First-principles data

fluorinated m-HfO₂(1̄11) slab with 18.3 F atoms per nm² of surface, Al atom (bonded to 2 C and Cl, and to F of the surface) of intact adsorbed AlMe2Cl, surface concentration Γ = 0.76 nm⁻² by r2SCAN ΔSCF on r2SCAN+rVV10 geometries (remark: its lab check passed, but had no case like this; the surface is metastable, as it has a lower form; its calibration, in a metal, may not carry over; a bond of the surface opens) -> Al 2p3/2 core-level binding energy (CLBE, from the surface's pre-adsorption vacuum level, aligned to one measured peak) 79.70 eV